We ran r²SCAN on oxygen-site sulfur in body-centered tetragonal niobium dioxide (I41/a) (16f position, CN = 3 (Nb), average neighbour distance 2.04 Å) and found that its Bader charge of the S atom (defect charge 0) is -0.95 e. When selenium-site sulfur in 3R-indium monoselenide (3a site, CN = 3 (In), d_avg = 2.65 Å) is calculated with r²SCAN+rVV10, the Bader charge of the S atom (defect charge 0) is -0.92 e. When nitrogen-site sulfur in monoclinic GaAl7N8 (Cm) (ordered alloy, Wyckoff position 4b, coordinated by 4 Al at an average distance of 1.89 Å) is calculated with r²SCAN, the Bader charge of the S atom (defect charge +1) is -1.74 e. When oxygen-site sulfur in cubic yttrium oxide (Ia-3) is calculated with r²SCAN (remark: this charge state isn't settled), the Bader charge of the S atom (defect charge -1) is -1.37 e.